Calculated properties

We ran transition-state theory with Eckart tunneling on ωB97M-V//ωB97X-D3(BJ) on the gas-phase reaction NiCl<sub>2</sub> + HBr → NiBrCl + HCl (remark: this method missed its lab check on rates; overstated, as the saddle lies below the reactants) and found that its base-10 logarithm of the limiting high-pressure rate constant k<sub>∞</sub> in cm³ molecule⁻¹ s⁻¹ at 100 °C is -9.7, its base-10 logarithm of the limiting high-pressure rate constant k<sub>∞</sub> in cm³ molecule⁻¹ s⁻¹ at 200 °C is -9.9, its base-10 logarithm of the limiting high-pressure rate constant k<sub>∞</sub> in cm³ molecule⁻¹ s⁻¹ at 300 °C is -10.1 and its base-10 logarithm of the limiting high-pressure rate constant k<sub>∞</sub> in cm³ molecule⁻¹ s⁻¹ at 400 °C is -10.3.

We ran transition-state theory with Eckart tunneling on ωB97M-V//ωB97X-D3(BJ) on the gas-phase abstraction Ru(acac)3 + CH3 → Ru(CH3C(O)CHC(CH2)O)(acac)2 + CH4 (acac: acetylacetonate) (remark: not checked against measurements) and found that its base-10 logarithm of the limiting high-pressure rate constant k<sub>∞</sub> in cm³ molecule⁻¹ s⁻¹ at 100 °C is -18.2, its base-10 logarithm of the limiting high-pressure rate constant k<sub>∞</sub> in cm³ molecule⁻¹ s⁻¹ at 200 °C is -17.4, its base-10 logarithm of the limiting high-pressure rate constant k<sub>∞</sub> in cm³ molecule⁻¹ s⁻¹ at 300 °C is -16.8 and its base-10 logarithm of the limiting high-pressure rate constant k<sub>∞</sub> in cm³ molecule⁻¹ s⁻¹ at 400 °C is -16.3.

We ran transition-state theory with Eckart tunneling on r²SCAN-D4//ωB97X-D3(BJ) on the gas-phase protolysis Ir(EtCp)(CO)2 + HCOOH → Ir(HCOO)(CO)2 + EtCpH (EtCpH: 1-ethylcyclopentadiene) (remark: the same calculation in ωB97M-V missed its lab check on rates; part of the path wasn't followed, so the barrier may be higher) and found that its base-10 logarithm of the limiting high-pressure rate constant k<sub>∞</sub> in cm³ molecule⁻¹ s⁻¹ at 100 °C is -23.7, its base-10 logarithm of the limiting high-pressure rate constant k<sub>∞</sub> in cm³ molecule⁻¹ s⁻¹ at 200 °C is -21.9, its base-10 logarithm of the limiting high-pressure rate constant k<sub>∞</sub> in cm³ molecule⁻¹ s⁻¹ at 300 °C is -20.7 and its base-10 logarithm of the limiting high-pressure rate constant k<sub>∞</sub> in cm³ molecule⁻¹ s⁻¹ at 400 °C is -19.9.

We ran transition-state theory with Eckart tunneling on ωB97M-V//ωB97X-D3(BJ) on the gas-phase abstraction Rh(MeCp)(chd) + H → Rh(cyclo[CH2CHCHCHCHCH])(MeCp) + H2 (chd: 1,3-cyclohexadiene) (remark: not checked against measurements) and found that its base-10 logarithm of the limiting high-pressure rate constant k<sub>∞</sub> in cm³ molecule⁻¹ s⁻¹ at 100 °C is -12.6, its base-10 logarithm of the limiting high-pressure rate constant k<sub>∞</sub> in cm³ molecule⁻¹ s⁻¹ at 200 °C is -12.2, its base-10 logarithm of the limiting high-pressure rate constant k<sub>∞</sub> in cm³ molecule⁻¹ s⁻¹ at 300 °C is -12.0 and its base-10 logarithm of the limiting high-pressure rate constant k<sub>∞</sub> in cm³ molecule⁻¹ s⁻¹ at 400 °C is -11.7.

When the gas-phase reaction Sn(CH<sub>3</sub>)<sub>3</sub>Cl + HCl → Sn(CH<sub>3</sub>)<sub>2</sub>Cl<sub>2</sub> + CH<sub>4</sub> is calculated with transition-state theory with Eckart tunneling on CCSD(T)//ωB97X-D3(BJ) (remark: the same calculation in ωB97M-V missed its lab check on rates; its basis overbinds saddles with such heavy atoms, so the barrier is probably too low), the base-10 logarithm of the limiting high-pressure rate constant k<sub>∞</sub> in cm³ molecule⁻¹ s⁻¹ at 100 °C is -25.9, the base-10 logarithm of the limiting high-pressure rate constant k<sub>∞</sub> in cm³ molecule⁻¹ s⁻¹ at 200 °C is -23.3, the base-10 logarithm of the limiting high-pressure rate constant k<sub>∞</sub> in cm³ molecule⁻¹ s⁻¹ at 300 °C is -21.5 and the base-10 logarithm of the limiting high-pressure rate constant k<sub>∞</sub> in cm³ molecule⁻¹ s⁻¹ at 400 °C is -20.3.

We ran transition-state theory with Eckart tunneling on r²SCAN-D4//ωB97X-D3(BJ) on the gas-phase abstraction Ru(C2H5)Cp(CO)2 + O → Ru(C2H4)Cp(CO)2 + OH (remark: not checked against measurements) and found that its base-10 logarithm of the limiting high-pressure rate constant k<sub>∞</sub> in cm³ molecule⁻¹ s⁻¹ at 100 °C is -9.3, its base-10 logarithm of the limiting high-pressure rate constant k<sub>∞</sub> in cm³ molecule⁻¹ s⁻¹ at 200 °C is -9.3, its base-10 logarithm of the limiting high-pressure rate constant k<sub>∞</sub> in cm³ molecule⁻¹ s⁻¹ at 300 °C is -9.5 and its base-10 logarithm of the limiting high-pressure rate constant k<sub>∞</sub> in cm³ molecule⁻¹ s⁻¹ at 400 °C is -9.7.

We ran transition-state theory with Eckart tunneling on r²SCAN-D4//ωB97X-D3(BJ) on the gas-phase silylation Ti(N(CH3)2)2Cl2 + Si2H6 → Ti(N(CH3)2)2(SiH3)Cl + SiH3Cl (remark: not checked against measurements) and found that its base-10 logarithm of the limiting high-pressure rate constant k<sub>∞</sub> in cm³ molecule⁻¹ s⁻¹ at 100 °C is -40.0, its base-10 logarithm of the limiting high-pressure rate constant k<sub>∞</sub> in cm³ molecule⁻¹ s⁻¹ at 200 °C is -34.9, its base-10 logarithm of the limiting high-pressure rate constant k<sub>∞</sub> in cm³ molecule⁻¹ s⁻¹ at 300 °C is -31.6 and its base-10 logarithm of the limiting high-pressure rate constant k<sub>∞</sub> in cm³ molecule⁻¹ s⁻¹ at 400 °C is -29.2.

When the gas-phase reaction of RhCl(CO)<sub>2</sub> with HBr giving the oxidative-addition product RhHBrCl(CO)<sub>2</sub> is calculated with transition-state theory with Eckart tunneling on ωB97M-V//ωB97X-D3(BJ) (remark: this method missed its lab check on rates; overstated, as the saddle lies below the reactants; may be far slower at low pressure), the base-10 logarithm of the limiting high-pressure rate constant k<sub>∞</sub> in cm³ molecule⁻¹ s⁻¹ at 100 °C is -9.9, the base-10 logarithm of the limiting high-pressure rate constant k<sub>∞</sub> in cm³ molecule⁻¹ s⁻¹ at 200 °C is -10.5, the base-10 logarithm of the limiting high-pressure rate constant k<sub>∞</sub> in cm³ molecule⁻¹ s⁻¹ at 300 °C is -10.9 and the base-10 logarithm of the limiting high-pressure rate constant k<sub>∞</sub> in cm³ molecule⁻¹ s⁻¹ at 400 °C is -11.2.

When the gas-phase protolysis Ni(CH2CHCH2)Cp + HBr → Ni(CH2CHCH2)Br + CpH is calculated with transition-state theory with Eckart tunneling on r²SCAN-D4//ωB97X-D3(BJ) (remark: the same calculation in ωB97M-V missed its lab check on rates), the base-10 logarithm of the limiting high-pressure rate constant k<sub>∞</sub> in cm³ molecule⁻¹ s⁻¹ at 100 °C is -17.3, the base-10 logarithm of the limiting high-pressure rate constant k<sub>∞</sub> in cm³ molecule⁻¹ s⁻¹ at 200 °C is -16.5, the base-10 logarithm of the limiting high-pressure rate constant k<sub>∞</sub> in cm³ molecule⁻¹ s⁻¹ at 300 °C is -15.9 and the base-10 logarithm of the limiting high-pressure rate constant k<sub>∞</sub> in cm³ molecule⁻¹ s⁻¹ at 400 °C is -15.5.

When the gas-phase abstraction reaction Ru(C4H6)(PhEt) + F → Ru(cyclo[C(CHCH<sub>3</sub>)CHCHCHCHCH])(CH<sub>2</sub>CHCHCH<sub>2</sub>) + HF (PhEt: ethylbenzene) is calculated with transition-state theory with Eckart tunneling on r²SCAN-D4//ωB97X-D3(BJ) (remark: not checked against measurements; in ωB97M-V at 300 °C it's limited by collisions, so only an upper bound; overstated, as the saddle lies below the reactants), the base-10 logarithm of the limiting high-pressure rate constant k<sub>∞</sub> in cm³ molecule⁻¹ s⁻¹ at 100 °C is -9.3, the base-10 logarithm of the limiting high-pressure rate constant k<sub>∞</sub> in cm³ molecule⁻¹ s⁻¹ at 200 °C is -9.2, the base-10 logarithm of the limiting high-pressure rate constant k<sub>∞</sub> in cm³ molecule⁻¹ s⁻¹ at 300 °C is -9.2 and the base-10 logarithm of the limiting high-pressure rate constant k<sub>∞</sub> in cm³ molecule⁻¹ s⁻¹ at 400 °C is -9.2.

We ran transition-state theory with Eckart tunneling on PW6B95-D3(BJ)//ωB97X-D3(BJ) on the abstraction reaction IrH(PF<sub>3</sub>)<sub>4</sub> + H → Ir(PF<sub>3</sub>)<sub>4</sub> + H<sub>2</sub> in the gas phase (remark: not checked against measurements; strong spin-orbit coupling is left out) and found that its base-10 logarithm of the limiting high-pressure rate constant k<sub>∞</sub> in cm³ molecule⁻¹ s⁻¹ at 100 °C is -11.0, its base-10 logarithm of the limiting high-pressure rate constant k<sub>∞</sub> in cm³ molecule⁻¹ s⁻¹ at 200 °C is -10.9, its base-10 logarithm of the limiting high-pressure rate constant k<sub>∞</sub> in cm³ molecule⁻¹ s⁻¹ at 300 °C is -10.8 and its base-10 logarithm of the limiting high-pressure rate constant k<sub>∞</sub> in cm³ molecule⁻¹ s⁻¹ at 400 °C is -10.7.

When the gas-phase reaction Al(CH<sub>3</sub>)<sub>3</sub> + CH<sub>3</sub>CH<sub>2</sub>OH → Al(CH<sub>3</sub>CH<sub>2</sub>O)(CH<sub>3</sub>)<sub>2</sub> + CH<sub>4</sub> is calculated with transition-state theory with Eckart tunneling on PBE0-D3(BJ)//ωB97X-D3(BJ) (remark: the same calculation in ωB97M-V missed its lab check on rates; overstated, as the saddle lies below the reactants), the base-10 logarithm of the limiting high-pressure rate constant k<sub>∞</sub> in cm³ molecule⁻¹ s⁻¹ at 100 °C is -11.0, the base-10 logarithm of the limiting high-pressure rate constant k<sub>∞</sub> in cm³ molecule⁻¹ s⁻¹ at 200 °C is -11.8, the base-10 logarithm of the limiting high-pressure rate constant k<sub>∞</sub> in cm³ molecule⁻¹ s⁻¹ at 300 °C is -12.2 and the base-10 logarithm of the limiting high-pressure rate constant k<sub>∞</sub> in cm³ molecule⁻¹ s⁻¹ at 400 °C is -12.5.

When the gas-phase protolysis Ti(CH3)2Cp2 + HCl → Ti(CH3)2CpCl + CpH is calculated with transition-state theory with Eckart tunneling on PW6B95-D3(BJ)//ωB97X-D3(BJ) (remark: the same calculation in ωB97M-V missed its lab check on rates; a lower saddle may exist), the base-10 logarithm of the limiting high-pressure rate constant k<sub>∞</sub> in cm³ molecule⁻¹ s⁻¹ at 100 °C is -31.7, the base-10 logarithm of the limiting high-pressure rate constant k<sub>∞</sub> in cm³ molecule⁻¹ s⁻¹ at 200 °C is -27.8, the base-10 logarithm of the limiting high-pressure rate constant k<sub>∞</sub> in cm³ molecule⁻¹ s⁻¹ at 300 °C is -25.2 and the base-10 logarithm of the limiting high-pressure rate constant k<sub>∞</sub> in cm³ molecule⁻¹ s⁻¹ at 400 °C is -23.3.

When the gas-phase abstraction Sc(MeCp)3 + OH → Sc(cyclo[C(CH2)CHCHCHCH])(MeCp)2 + H2O is calculated with transition-state theory with Eckart tunneling on r²SCAN-D4//ωB97X-D3(BJ) (remark: not checked against measurements; in ωB97M-V at 300 °C it's limited by collisions, so only an upper bound; overstated, as the saddle lies below the reactants), the base-10 logarithm of the limiting high-pressure rate constant k<sub>∞</sub> in cm³ molecule⁻¹ s⁻¹ at 100 °C is -9.3, the base-10 logarithm of the limiting high-pressure rate constant k<sub>∞</sub> in cm³ molecule⁻¹ s⁻¹ at 200 °C is -9.2, the base-10 logarithm of the limiting high-pressure rate constant k<sub>∞</sub> in cm³ molecule⁻¹ s⁻¹ at 300 °C is -9.2 and the base-10 logarithm of the limiting high-pressure rate constant k<sub>∞</sub> in cm³ molecule⁻¹ s⁻¹ at 400 °C is -9.1.

When the gas-phase reaction CoCp2 + C6H5OH → Co(OC6H5)Cp + CpH (second reactant: a molecular model of a phenolic hydroxyl; surface modeled: an oxidised carbon mask, or a resist) is calculated with transition-state theory with Eckart tunneling on ωB97M-V//ωB97X-D3(BJ) (remark: not checked against measurements; needs a change of spin, so may be far slower; another path, which needs no crossing of spins, may set the rate), the base-10 logarithm of the bimolecular rate constant in cm³/(molecule·s) at 100 °C for the quartet pathway in the high-pressure limit is -22.3, the base-10 logarithm of the bimolecular rate constant in cm³/(molecule·s) at 200 °C for the quartet pathway in the high-pressure limit is -20.7, the base-10 logarithm of the bimolecular rate constant in cm³/(molecule·s) at 300 °C for the quartet pathway in the high-pressure limit is -19.5 and the base-10 logarithm of the bimolecular rate constant in cm³/(molecule·s) at 400 °C for the quartet pathway in the high-pressure limit is -18.8.

We ran transition-state theory with Eckart tunneling on r²SCAN-D4//ωB97X-D3(BJ) on the gas-phase protolysis Sn(CH3)4 + N2H4 → Sn(NH2NH)(CH3)3 + CH4 (remark: the same calculation in ωB97M-V missed its lab check on rates) and found that its base-10 logarithm of the limiting high-pressure rate constant k<sub>∞</sub> in cm³ molecule⁻¹ s⁻¹ at 100 °C is -34.1, its base-10 logarithm of the limiting high-pressure rate constant k<sub>∞</sub> in cm³ molecule⁻¹ s⁻¹ at 200 °C is -29.7, its base-10 logarithm of the limiting high-pressure rate constant k<sub>∞</sub> in cm³ molecule⁻¹ s⁻¹ at 300 °C is -26.8 and its base-10 logarithm of the limiting high-pressure rate constant k<sub>∞</sub> in cm³ molecule⁻¹ s⁻¹ at 400 °C is -24.7.

When the gas-phase ligand exchange TaH3Cp2 + SiH2Cl2 → TaH2Cp2Cl + SiH3Cl is calculated with transition-state theory with Eckart tunneling on r²SCAN-D4//ωB97X-D3(BJ) (remark: not checked against measurements; part of the path wasn't followed, so the barrier may be higher), the base-10 logarithm of the limiting high-pressure rate constant k<sub>∞</sub> in cm³ molecule⁻¹ s⁻¹ at 100 °C is -26.6, the base-10 logarithm of the limiting high-pressure rate constant k<sub>∞</sub> in cm³ molecule⁻¹ s⁻¹ at 200 °C is -24.1, the base-10 logarithm of the limiting high-pressure rate constant k<sub>∞</sub> in cm³ molecule⁻¹ s⁻¹ at 300 °C is -22.5 and the base-10 logarithm of the limiting high-pressure rate constant k<sub>∞</sub> in cm³ molecule⁻¹ s⁻¹ at 400 °C is -21.3.

We ran transition-state theory with Eckart tunneling on PBE0-D3(BJ)//ωB97X-D3(BJ) on the abstraction reaction H + Ir(Me-amd)(CO)<sub>2</sub> → H<sub>2</sub> + Ir(CH<sub>3</sub>NC(CH<sub>2</sub>)NCH<sub>3</sub>)(CO)<sub>2</sub> (gas phase) (Me-amd: N,N'-dimethylacetamidinate) (remark: not checked against measurements; the pair may be trapped as a complex) and found that its base-10 logarithm of the limiting high-pressure rate constant k<sub>∞</sub> in cm³ molecule⁻¹ s⁻¹ at 100 °C is -13.6, its base-10 logarithm of the limiting high-pressure rate constant k<sub>∞</sub> in cm³ molecule⁻¹ s⁻¹ at 200 °C is -13.1, its base-10 logarithm of the limiting high-pressure rate constant k<sub>∞</sub> in cm³ molecule⁻¹ s⁻¹ at 300 °C is -12.7 and its base-10 logarithm of the limiting high-pressure rate constant k<sub>∞</sub> in cm³ molecule⁻¹ s⁻¹ at 400 °C is -12.4.

We ran transition-state theory with Eckart tunneling on CCSD(T)//ωB97X-D3(BJ) on the gas-phase protolysis MoO(OH)2Cl2 + H2O → MoO(OH)3Cl + HCl (remark: the same calculation in ωB97M-V missed its lab check on rates; its basis overbinds saddles with such heavy atoms, so the barrier is probably too low) and found that its base-10 logarithm of the limiting high-pressure rate constant k<sub>∞</sub> in cm³ molecule⁻¹ s⁻¹ at 100 °C is -16.0, its base-10 logarithm of the limiting high-pressure rate constant k<sub>∞</sub> in cm³ molecule⁻¹ s⁻¹ at 200 °C is -15.5, its base-10 logarithm of the limiting high-pressure rate constant k<sub>∞</sub> in cm³ molecule⁻¹ s⁻¹ at 300 °C is -15.1 and its base-10 logarithm of the limiting high-pressure rate constant k<sub>∞</sub> in cm³ molecule⁻¹ s⁻¹ at 400 °C is -14.9.

When the gas-phase abstraction Ru(CH2CHCH2)2(cod) + OH → Ru(cyclo[CH2CH2CHCHCH2CHCHCH])(CH2CHCH2)2 + H2O (cod: 1,5-cyclooctadiene) is calculated with transition-state theory with Eckart tunneling on r²SCAN-D4//ωB97X-D3(BJ) (remark: not checked against measurements; overstated, as the saddle lies below the reactants), the base-10 logarithm of the limiting high-pressure rate constant k<sub>∞</sub> in cm³ molecule⁻¹ s⁻¹ at 100 °C is -9.3, the base-10 logarithm of the limiting high-pressure rate constant k<sub>∞</sub> in cm³ molecule⁻¹ s⁻¹ at 200 °C is -9.5, the base-10 logarithm of the limiting high-pressure rate constant k<sub>∞</sub> in cm³ molecule⁻¹ s⁻¹ at 300 °C is -9.8 and the base-10 logarithm of the limiting high-pressure rate constant k<sub>∞</sub> in cm³ molecule⁻¹ s⁻¹ at 400 °C is -10.1.

When the gas-phase reaction Ir(Me-amd)(CO) + H<sub>2</sub>O → IrH(Me-amd)(OH)(CO) (Me-amd: N,N'-dimethylacetamidinate) is calculated with transition-state theory with Eckart tunneling on PBE0-D3(BJ)//ωB97X-D3(BJ) (remark: the same calculation in ωB97M-V missed its lab check on rates; overstated, as the saddle lies below the reactants; may be far slower at low pressure), the base-10 logarithm of the limiting high-pressure rate constant k<sub>∞</sub> in cm³ molecule⁻¹ s⁻¹ at 100 °C is -9.4, the base-10 logarithm of the limiting high-pressure rate constant k<sub>∞</sub> in cm³ molecule⁻¹ s⁻¹ at 200 °C is -9.9, the base-10 logarithm of the limiting high-pressure rate constant k<sub>∞</sub> in cm³ molecule⁻¹ s⁻¹ at 300 °C is -10.5 and the base-10 logarithm of the limiting high-pressure rate constant k<sub>∞</sub> in cm³ molecule⁻¹ s⁻¹ at 400 °C is -10.9.

When the gas-phase reaction SiF(CH<sub>3</sub>)<sub>3</sub> + HF → SiF<sub>2</sub>(CH<sub>3</sub>)<sub>2</sub> + CH<sub>4</sub> is calculated with transition-state theory with Eckart tunneling on CCSD(T)//ωB97X-D3(BJ) (remark: the same calculation in ωB97M-V missed its lab check on rates), the base-10 logarithm of the limiting high-pressure rate constant k<sub>∞</sub> in cm³ molecule⁻¹ s⁻¹ at 100 °C is -32.6, the base-10 logarithm of the limiting high-pressure rate constant k<sub>∞</sub> in cm³ molecule⁻¹ s⁻¹ at 200 °C is -28.6, the base-10 logarithm of the limiting high-pressure rate constant k<sub>∞</sub> in cm³ molecule⁻¹ s⁻¹ at 300 °C is -25.9 and the base-10 logarithm of the limiting high-pressure rate constant k<sub>∞</sub> in cm³ molecule⁻¹ s⁻¹ at 400 °C is -24.0.

We ran transition-state theory with Eckart tunneling on r²SCAN-D4//ωB97X-D3(BJ) on Al(CH<sub>3</sub>CH(CH<sub>3</sub>)O)(CH<sub>3</sub>)<sub>2</sub>(g) + CH<sub>3</sub>CH<sub>2</sub>OH(g) → Al(CH<sub>3</sub>CH<sub>2</sub>O)(CH<sub>3</sub>)<sub>2</sub>(g) + CH<sub>3</sub>CH(CH<sub>3</sub>)OH(g) (remark: the same calculation in ωB97M-V missed its lab check on rates; overstated, as the saddle lies below the reactants) and found that its base-10 logarithm of the limiting high-pressure rate constant k<sub>∞</sub> in cm³ molecule⁻¹ s⁻¹ at 100 °C is -9.7, its base-10 logarithm of the limiting high-pressure rate constant k<sub>∞</sub> in cm³ molecule⁻¹ s⁻¹ at 200 °C is -9.6, its base-10 logarithm of the limiting high-pressure rate constant k<sub>∞</sub> in cm³ molecule⁻¹ s⁻¹ at 300 °C is -9.7 and its base-10 logarithm of the limiting high-pressure rate constant k<sub>∞</sub> in cm³ molecule⁻¹ s⁻¹ at 400 °C is -10.3.

We ran transition-state theory with Eckart tunneling on r²SCAN-D4//ωB97X-D3(BJ) on the gas-phase oxidative addition PtCl2(CO)2 + H2S → PtH(SH)Cl2(CO)2 (remark: the same calculation in ωB97M-V missed its lab check on rates; may be far slower at low pressure) and found that its base-10 logarithm of the limiting high-pressure rate constant k<sub>∞</sub> in cm³ molecule⁻¹ s⁻¹ at 100 °C is -33.4, its base-10 logarithm of the limiting high-pressure rate constant k<sub>∞</sub> in cm³ molecule⁻¹ s⁻¹ at 200 °C is -29.2, its base-10 logarithm of the limiting high-pressure rate constant k<sub>∞</sub> in cm³ molecule⁻¹ s⁻¹ at 300 °C is -26.4 and its base-10 logarithm of the limiting high-pressure rate constant k<sub>∞</sub> in cm³ molecule⁻¹ s⁻¹ at 400 °C is -24.4.

We ran transition-state theory with Eckart tunneling on ωB97M-V//ωB97X-D3(BJ) on gas-phase ligand exchange between SnCl<sub>2</sub> and SiH<sub>2</sub>Cl<sub>2</sub> to form SnHCl and SiHCl<sub>3</sub> (remark: not checked against measurements) and found that its base-10 logarithm of the limiting high-pressure rate constant k<sub>∞</sub> in cm³ molecule⁻¹ s⁻¹ at 100 °C is -24.1, its base-10 logarithm of the limiting high-pressure rate constant k<sub>∞</sub> in cm³ molecule⁻¹ s⁻¹ at 200 °C is -22.2, its base-10 logarithm of the limiting high-pressure rate constant k<sub>∞</sub> in cm³ molecule⁻¹ s⁻¹ at 300 °C is -20.9 and its base-10 logarithm of the limiting high-pressure rate constant k<sub>∞</sub> in cm³ molecule⁻¹ s⁻¹ at 400 °C is -20.0.

We ran transition-state theory with Eckart tunneling on ωB97M-V//ωB97X-D3(BJ) on the gas-phase protolysis SiH3N(CH3)2 + HN(CH3)2 → SiH2(N(CH3)2)2 + H2 (remark: this method missed its lab check on rates) and found that its base-10 logarithm of the limiting high-pressure rate constant k<sub>∞</sub> in cm³ molecule⁻¹ s⁻¹ at 100 °C is -31.6, its base-10 logarithm of the limiting high-pressure rate constant k<sub>∞</sub> in cm³ molecule⁻¹ s⁻¹ at 200 °C is -28.3, its base-10 logarithm of the limiting high-pressure rate constant k<sub>∞</sub> in cm³ molecule⁻¹ s⁻¹ at 300 °C is -26.1 and its base-10 logarithm of the limiting high-pressure rate constant k<sub>∞</sub> in cm³ molecule⁻¹ s⁻¹ at 400 °C is -24.4.